compound, system, theory, remark, thermochemical reaction threshold ΔE(0 K) [eV]
gas-phase dissociative electron attachment e⁻ + tBuCOOH → CH3C(CH2)(CH3)C(O)OH + H⁻, parent molecule: pivalic acid, B2GP-PLYP-D3(BJ)//ωB97X-D3(BJ), not checked against measurements, 3.75
the gas-phase dissociative ionization e⁻ + SMe → CH3⁺ + S + 2 e⁻, parent molecule: methanethiyl radical, r2SCAN-D4//ωB97X-D3(BJ), not checked against measurements, 13.20